DFT results

Within HSE06, Na2RaAs2 (I4/mmm) is found to have a computed VBM–CBM gap of 0.27 eV.

LiMgP (Pnma) was studied in r2SCANh, where its computed direct gap Eg^dir equals 2.36 eV, its D_calc equals 1.91 g/cm3 and its E_hull (compound itself excluded from the hull) equals 12 meV atom⁻¹.

Sr2LaInS4 (Cmmm) was studied in HSE06, where its computed direct gap Eg^dir equals 2.29 eV.

PaNH2 (Fm-3m) was studied in r²SCAN, where its atomic volume equals 8.7 Å^3/atom.